DFT results

Calculations on AsScV [Pnma] with r2SCAN meta-GGA yield an enthalpy of formation of -0.99 eV/atom.
With r²SCAN+U, we obtain for Ba6Cl6F12Mn2Zn [P-3] an enthalpy of formation of -3.38 eV/atom.
With r²SCAN+U, we obtain for FeNaO6Te2 [Pbca] an enthalpy of formation of -1.48 eV/atom.
With r2SCAN meta-GGA, we obtain for La2GaSbO7 [Imma] an enthalpy of formation of -2.73 eV/atom.
With r2SCAN meta-GGA, we obtain for P2Pt7Sn2Y [I4/mmm] an enthalpy of formation of -0.73 eV/atom.
With r2SCAN meta-GGA, we obtain for Al3Ga4Sr [P4/mmm] an enthalpy of formation of -0.21 eV/atom.
With r2SCAN meta-GGA, we obtain for FHPu [P4/nmm] an enthalpy of formation of -2.12 eV/atom.
With r²SCAN+rVV10, we obtain for Sr2AgAuAs2 [P-6m2] an enthalpy of formation of -0.99 eV/atom.
Calculations on Ba7InBi2O2 [I4/mmm] with r²SCAN+rVV10 yield an enthalpy of formation of -1.59 eV/atom.
Calculations on Al2Ce3I2 [C2/m] with r²SCAN+rVV10 yield an enthalpy of formation of -0.89 eV/atom.
Calculations on Fr2TlGaF6 [Fm-3m] with r2SCAN meta-GGA yield an enthalpy of formation of -2.81 eV/atom.
With r²SCAN+U, we obtain for clinoatacamite (tribasic copper chloride) an enthalpy of formation of -0.97 eV/atom. As measured, Cu4Cl2(OH)6 (atacamite, Pnma) has a formation enthalpy of -396.2 kcal/mol.